Simulation summary

Within r²SCAN+rVV10, an F atom (in FXe; bonded to Xe; accepting an H bond from O) of reacted XeF2 (split into FXe (on O) and F (on Si)) on dried non-crystalline SiO₂ with strained, surface-exposed Si and free OH at an areal density of 1.4 nm⁻² (surface coverage 0.69 nm⁻²) (remark: one small patch, and a learned potential made the glass; the surface is metastable, as it has a lower form; other products may be lower) is found to have a d_F-Xe of 2.05 angstrom, a length of the hydrogen bond accepted from oxygen, measured between H and the acceptor of 1.78 angstrom and a height above the topmost non-hydrogen atom of the adsorbate-free surface of 1.7 angstrom.